{"formula": "aqueous [Fe(CH2N5)(CH3N5)(OH)2(H2O)2]", "case": "octahedral, sextet, ligand bound by 2 ring N, protonated at ring N; ligand, in any protonation state: 5-aminotetrazolate", "xc": "ωB97M-V/SMD//B3LYP-D4 with no outer waters", "lowest Wiberg bond order from Fe to the ligand's ring N": 0.24, "highest Wiberg bond order from Fe to the ligand's ring N": 0.25, "lowest Wiberg index between iron and a hydroxo ligand": 0.50, "maximum iron–hydroxide bond order (Wiberg)": 0.54, "min. Fe–O(aqua) Wiberg bond order (WBO)": 0.13, "largest Fe–water Wiberg bond order": 0.15}